Si: silicon with 3 Au added and 1 Si removed, in charge state −1, structure 34191d
functional: PBEsol
energy change from the start: -0.60 eV